Within r²SCAN+rVV10, MoNbTe₆W in P3m1 is found to have an average DOS within approximately ±0.2 eV of the Fermi level of 0.357 states/eV per atom, a G_Hill of 25.85 GPa, a Hill-averaged Young's modulus of 63.40 GPa, a second-order elastic constant C11 of 122.3 GPa, a second-order elastic constant C12 of 34.96 GPa and a second-order elastic constant C13 of 15.84 GPa. Within LDA, PuSe₂ in P4/nmm is found to have an average DOS within approximately ±0.2 eV of the Fermi level of 2.278 states/eV per atom, a spin polarization ratio near the Fermi energy of 93.12 % and a largest on-site spin moment of 4.832 Bohr magnetons. Al₅Cu₃NiRh in P4mm (+2% biaxial strain in the (100) plane) was studied in r²SCAN+SOC, where its average DOS within approximately ±0.2 eV of the Fermi level equals 0.290 states/eV per atom. HfNbPtS₆ in P3m1 was studied in LDA, where its average DOS within approximately ±0.2 eV of the Fermi level equals 0.301 states/eV per atom. Zr2Cu in I4/mmm was studied in PBEsol, where its average DOS within approximately ±0.2 eV of the Fermi level equals 0.609 states/eV per atom and its avg. Fermi velocity v_F equals 4.062 10⁵ m/s. Within r2SCAN, In3Te4 in C2/m is found to have an average DOS within approximately ±0.2 eV of the Fermi level of 0.270 states/eV per atom. Within PBEsol, Sc4RhCu2In in R-3m (at 16 GPa) is found to have an average DOS within approximately ±0.2 eV of the Fermi level of 0.625 states/eV per atom. AlCuIn₂O₅ in P3m1 was studied in BEEF-vdW, where its average DOS within approximately ±0.2 eV of the Fermi level equals 0.276 states/eV per atom.